Computed values

| compound | space group | case | measured | method | remark | result |
|---|---|---|---|---|---|---|
| Ca3B2C4N4 | C2/m, no. 12 | - | - | r2SCAN, of the electrons alone, at long wavelengths | - | Δn 0.941; RI 2.355 |
| NaOH | P21, no. 4 | - | - | r²SCAN | - | maximum thickness-mode coupling k_t² for longitudinal bulk acoustic waves 3.2 %; maximum longitudinal piezoelectric stress coefficient 0.40 C m⁻²; maximum effective transverse piezoelectric coefficient e31,f 0.46 C m⁻²; maximum piezoelectric energy-harvesting FOM (e31,f)²/(ε_0ε_r) 3.4 GPa; max. thickness-shear k² 8.2 % |
| KBr4Cl | Cmcm, no. 63 | - | - | r2SCAN+rVV10 | - | computed minimum direct band gap 1.95 eV |
| SnP2O4F5 | I4/m | - | - | r2SCAN+rVV10 | - | calculated density 2.77 g/cc; crystal binding energy relative to isolated atoms 4.67 eV/atom |
| cesium rubidium tin oxide (CsRbSnO3) | C2/c, no. 15 | - | - | HSE | - | computed minimum direct band gap 3.78 eV |
| Li2Sr2As2Te | R-3m, no. 166 | - | - | GGA-PBE | - | heat of formation -1.1 eV/atom |
| wurtzite MgTe | P63mc | - | - | r2SCAN+rVV10 | - | dn_avg/dP 3.81 10⁻³ per GPa; max. stress optical coefficient (SOC) 16.1 per TPa; maximum acousto-optical figure of merit n⁶p²/(ρv³) for longitudinal sound waves 1.70 10⁻¹⁵ s³/kg; Brillouin figure (n⁷p²/ρv)_max 56.6 10⁻⁹ m² s/kg |
| Ca2Pd2Au intermetallic | Immm, no. 71 | - | - | r²SCAN | - | electron-phonon resistivity at 300 K 10 micro-ohm cm |
| Cs2In2(Te4O10)(TeO3)2 | P-1 | - | - | HSE06, of the electrons alone, at long wavelengths | - | Δn 0.190; RI 1.807 |
| lithium silver selenide (LiAgSe) | F-43m, no. 216 | - | - | r²SCAN | - | static dielectric constant used in the polaron calculation 14.0 |
| scheelite ZrGeO4 | - | temperature: 600 | - | Boltzmann equation in PET-MAD (on a structure that the potential relaxed and DFT didn't) | - | orientationally averaged κph at T = 600 K from the BTE with MLIP force constants 6.70 W/(m K); κph at 600 K along the most thermally conductive direction, from the BTE using a machine learning potential (MLP) 7.70 W/(m K); Boltzmann-transport lattice thermal conductivity κl along the poorest-conducting direction at 600 K from a machine-learned force field 4.70 W/(m K); anisotropy factor κ_lat(max)/κ_lat(min) at T = 600 K from the BTE with MLIP force constants 1.64; isotopically pure mean κL at 600 K (MLIP, BTE) 6.70 W/(m K); average phonon linewidth as a percentage of frequency at 600 K from a BTE calculation with a machine learning potential (MLP) 2.5 % |
| KIO3 | Pna21, no. 33 | - | KIO3 (monoclinic): density = 3.93 g/cm³ (305 K) | r2SCAN+rVV10 | - | calculated density 4.13 g/cc; signed distance to the hull of all other phases (positive above) -98 meV atom⁻¹; crystal binding energy relative to isolated atoms 3.23 eV/atom |
| calcium copper arsenide (CaCuAs) | P63/mmc, no. 194 | - | - | r2SCAN+rVV10 | - | heat of formation -0.9 eV/atom |
| cesium magnesium tungsten oxide (Cs2Mg3W4O16) | I-42d, no. 122 | - | - | r²SCAN | without LO-TO splitting | highest-frequency Γ mode without LO–TO splitting 1002 cm-1 |
| Mg2SiO4 | I4/mmm, no. 139 | - | - | a calculation of effective masses (r2SCAN on HSE06's structure, without spin-orbit coupling) | - | minimum eigenvalue of the hole effective-mass tensor 0.81 m_0; mh* along the heaviest direction 1.81 m_0; splitting between the top two valence bands at the VBM 0.29 eV; min[E_CB2(k) − E_CB1(k)] for k near the CBM (r2SCAN) 2.93 eV; minimum splitting between the top two valence bands near the VBM 0.22 eV |
| cesium sodium aluminum hydride (Cs2NaAlH6) | Fm-3m, no. 225 | - | - | r2SCAN+rVV10 | - | Brillouin figure (n⁷p²/ρv)_max 144 10⁻⁹ m² s/kg; dn_avg/dP 14.68 10⁻³ per GPa; max. stress optical coefficient (SOC) 11.8 per TPa; maximum acousto-optical figure of merit n⁶p²/(ρv³) for longitudinal sound waves 6.65 10⁻¹⁵ s³/kg |
| Li2MgIn3 | Pmma | - | - | r²SCAN | - | hyperbolic window width ΔE 0.00 eV; chroma 1; CIELAB lightness 91; CIELAB red–green component 1; b* 0.00; minimum plasma energy over polarizations 4.52 eV |
| calcium rhodium phosphide (CaRh2P2) | I4/mmm, no. 139 | - | - | r²SCAN | - | Drude plasma frequency calculated with r2SCAN 2.95 eV; 300 K resistivity of 8-nm-wide square nanowires calculated with the r²SCAN functional 54.0 micro-ohm cm; ρph(77 K) from Ziman's formula with r2SCAN 6.82 micro-ohm cm; phonon-limited temperature coefficient of resistivity α (r2SCAN, 300 K) 0.40 % per K; τ_Drude (300 K, r2SCAN) 8.9 fs; resistivity anisotropy ρ_max/ρ_min 2.74 |
| CaSeO4 | I41/a | - | - | HSE | - | computed minimum direct band gap 5.86 eV |
| beta-NiZn | Pm-3m, no. 221 | - | - | r2SCAN, from the optical spectrum | - | free-carrier plasma energy 6.43 eV |
| TmAu2 | I4/mmm | - | - | r²SCAN | - | heat of formation -1.0 eV/atom |
| Y3TcRu2 intermetallic | P-3m1, no. 164 | - | - | r²SCAN | - | solar absorptivity of a planar surface 37 %; −ε1/ε2 at 450 nm 0.00; R at 450 nm 39 %; polarization contrast in reflectance at 450 nm 1 points |
| manganese hafnium nitride (MnHfN2) | I41/amd, no. 141 | - | - | r²SCAN | - | volume per atom 11 Å³ per atom |
| ZnSiN2 | Pmc21 | - | - | HSE | - | volume per atom 10 Å³ per atom |
| barium zirconium phosphide (BaZrP2) | R-3m, no. 166 | - | - | r²SCAN | - | volume per atom 25 Å³ per atom |
| HgGeSe3 | C2221, no. 20 | - | - | r2SCAN+rVV10, averaged at 300 K | - | avg. mh* 0.77 m_0 |
| Sr(SeCN)2 | C2/c, no. 15 | - | - | r2SCAN+rVV10 | - | static dielectric constant κ 7 |
| Lu2Ru | I4/mmm | - | - | r²SCAN | - | electrical resistivity due to phonon scattering at 300 K in the direction of highest conductivity, calculated with r²SCAN 7.63 micro-ohm cm; ratio of the largest to the smallest principal resistivity calculated with r2SCAN 3.4; ρph(77 K) from Ziman's formula with r2SCAN 2.90 micro-ohm cm; phonon-limited temperature coefficient of resistivity α (r2SCAN, 300 K) 0.346 % per K; τ_Drude (300 K, r2SCAN) 26.7 fs; Drude plasma frequency calculated with r2SCAN 3.57 eV |
| Sc2TcAl intermetallic | Fm-3m, no. 225 | - | - | r²SCAN | - | volume per atom 18 Å³ per atom |
| Cs2Se2 | Immm | - | - | G0W0 with spin-orbit coupling | - | computed energy gap 3.5 eV |
| lithium silver fluoride (Li4AgF5) | C2/m, no. 12 | - | - | r²SCAN | - | proportion of the positive part of the thermal expansion coefficient α at 300 K cancelled by phonons with Grüneisen parameter γ < 0, from the r2SCAN functional 0.0 %; Young's modulus × (r2SCAN average linear CTE at 300 K)² 87.1 J/(m³ K²) |
| Cd5Zr2S4Cl10 | P2, no. 3 | - | - | HSE06+D3 | - | computed energy gap 2.7 eV |